With GGA-PBE, we obtain for a (0001) slab of hexagonal GeO₂ (9.6 Å thick film) a surface energy σ of 0.49 J/m². With GGA-PBE, we obtain for the (10-11) surface of SrAl2Si2 (P-3m1) (9.8 Å film) a surface energy σ of 0.90 J/m². With DFT-LDA, we obtain for a (001) slab of InNbO₄ (P2/c) (5.1 Å thick film) a surface energy σ of 1.48 J/m². Calculations on a (11-20) slab of FeSb (P6₃/mmc) (4.0 Å thick film) with PET-OMat-S (machine-learned potential) yield a surface energy σ of 0.88 J/m². Calculations on a (111) slab of beta-Co (22.1 Å thick film) with GGA-PBEsol yield a surface energy σ of 2.51 J/m². In experiments on Co (Fm-3m), the mean surface energy is 1.95 J/m² (solid-vapour, near melting point). Calculations on the (010) surface of HfTiSi2 (Pmc21) (15.3 Å film) with GGA-PBEsol yield a surface energy σ of 2.63 J/m². With DFT-LDA, we obtain for a (110) slab of rock-salt LaSe (6.3 Å thick film) a surface energy σ of 1.09 J/m². With MACE-MPA-0 (machine-learned potential), we obtain for a (11-20) slab of CoCu (P-6m2) (4.9 Å thick film) a surface energy σ of 1.83 J/m². With DFT-LDA, we obtain for a (11-20) slab of IrPtAu₂ (P-6m2) (4.1 Å thick film) a surface energy σ of 2.03 J/m². With GGA-PBEsol, we obtain for a (010) slab of ordered LuAl₀.₅Ga₀.₅B₄ (Amm2) (4.6 Å thick film) a surface energy σ of 2.87 J/m². With PET-OMAD-S (machine-learned potential), we obtain for a (100) slab of CdZn₂S₂Se (Imm2) (3.9 Å thick film) a surface energy σ of 0.35 J/m². With r²SCAN, we obtain for the (111) surface of Au (Im-3m) (17.8 Å film) (remark: doubtful: it includes the strain energy of another functional's geometry) a surface energy σ of 1.01 J/m². When Au (Fm-3m) is measured, the mean surface energy is 1.4 J/m² (solid-vapor).